DFT results

PBE+U run on tetragonal GdPt2Ga2 (#129) finished: ΔHf = -0.93 eV/atom